{"compound": "3C-SiC", "space_group": "F-43m", "system": "Au substitutional on Si, 3C polytype, charge +2, spin 1/2, about C3v symmetry, nucleus: C with 4 Si at 1.87 to 1.89 Å, 2.93 Å from the atom with the most spin, mean of 3 alike", "method": "r²SCAN on HSE06 geometries", "remark": "in a test radical the isotropic part was over 25% off the all-electron value", "isotropic ¹³C hyperfine coupling constant [MHz]": 13.2, "b(¹³C) (where A∥ = a + 2b) [MHz]": 4.26}
{"compound": "C", "space_group": "Fd-3m", "system": "S substitutional neighboring a C self-interstitial, charge +1, spin 1/2, about C1 symmetry, nucleus: C with 4 C at 1.47 to 1.60 Å, 2.16 Å from the atom with the most spin", "method": "PBEsol on HSE06 geometries", "isotropic ¹³C hyperfine coupling constant [MHz]": 66.5, "b(¹³C) (where A∥ = a + 2b) [MHz]": 5.35, "site spin magnetisation (Voronoi-cell integration) [electrons]": 0.043}